DFT results

Within r2SCAN+rVV10, KZnNpSe₃ [Cmcm] is found to have a formation enthalpy of -1.46 eV atom⁻¹. Within r2SCAN+rVV10, Rb2Sn2Te3 [C2/c] is found to have a formation enthalpy of -0.70 eV atom⁻¹. Within r2SCAN+rVV10, C16H12O5Zn [P2/c] is found to have a formation enthalpy of -0.35 eV atom⁻¹. Rh2PtZn4 [I4/mmm] was studied in r2SCAN meta-GGA, where its formation enthalpy equals -0.49 eV atom⁻¹. Within r2SCAN meta-GGA, SrTmIO₆ [P3̄1c] is found to have a formation enthalpy of -2.12 eV atom⁻¹. Y5PSe4 [I4/mmm] was studied in r2SCAN meta-GGA, where its formation enthalpy equals -2.02 eV atom⁻¹. Rb₂AuTaSe₄ [Fddd] was studied in r2SCAN+rVV10, where its formation enthalpy equals -1.04 eV atom⁻¹. Within r2SCAN meta-GGA, YTiFe11C [Imm2] is found to have a formation enthalpy of -0.06 eV atom⁻¹. CuC₃NH₄I [P1̄] was studied in r2SCAN+rVV10, where its formation enthalpy equals -0.11 eV atom⁻¹. Within r2SCAN+rVV10, Ba₂InBi₂ [P4/mbm] is found to have a formation enthalpy of -0.85 eV atom⁻¹. Within r2SCAN meta-GGA, Sc₂FeAuC [P4/mmm] is found to have a formation enthalpy of -0.61 eV atom⁻¹. CoPt₆Zn₅ [Immm] was studied in r2SCAN meta-GGA, where its formation enthalpy equals -0.54 eV atom⁻¹. Within r2SCAN+rVV10, Cs₃SrIn₃I₈ [R3̄m] is found to have a formation enthalpy of -1.26 eV atom⁻¹. Within r2SCAN meta-GGA, YIrH₆ [R3̄m] is found to have a formation enthalpy of -0.53 eV atom⁻¹. Within r2SCAN meta-GGA, LaRuGa [Pnma] is found to have a formation enthalpy of -0.56 eV atom⁻¹. antiperovskite Y₃InC was studied in r2SCAN meta-GGA, where its formation enthalpy equals -0.69 eV atom⁻¹.